Simulation summary

SiHCl$_3$ adsorbed on (100)-oriented, Co/Si-terminated CoSi after prior adsorption of 3.4 CH$_2$CHCH$_2$ per nm² (1.17 nm² cell) was studied in rev-vdW-DF2 (remark: the layer rearranges into a higher form than its reference, and a lower one may exist), where its shortest Si–Co bond length between adsorbate and surface equals 2.23 Å, its shortest Si(adsorbate)–Si(surface) bond length equals 2.70 Å, its shortest H–Co bond length between adsorbate and surface equals 1.52 Å, its shortest Cl–Co bond length between adsorbate and surface equals 2.36 Å, its longest Cl-Si bond length in the adsorbate equals 2.31 Å and its intra-adsorbate Si–H bond length equals 1.85 Å.